O vacancy with added H near the amorphous Al2O3/amorphous SiO2 interface, z = 1.2 Å into amorphous Al2O3, with z = 0 at interface 2 by r²SCAN (remark: one site in one model; the same calculation in HSE06 missed its lab check) => +1/-1 trap level above the valence band edge of amorphous Al2O3 3.35 eV